Compound  Symmetry  System  Functional  Elastic constant C44 [GPa]  Poisson's ratio (Hill average)  Longitudinal speed of sound in a polycrystal [km/s]  Transverse speed of sound in a polycrystal [km/s]  Elastic Debye temperature [K]
Ta2Nb2CrN5  P-6m2, No. 187  -  PET-OMat-S (machine-learned potential)  130.8  0.252  7.132  4.108  618.7
Hf2ZrGe2  P4/mbm  on the lattice of Hf2VGe2  PET-OMat-S (machine-learned potential)  115.1  0.281  5.332  2.941  376.3
Li2NbVS4  P-6m2  on the lattice of Li2NbVSe4  DFT-PBEsol  22.88  0.167  5.156  3.261  415.1
ZrIrCuIn  F-43m, No. 216  -  DFT (r2SCAN)  71.90  0.379  4.450  1.963  256.7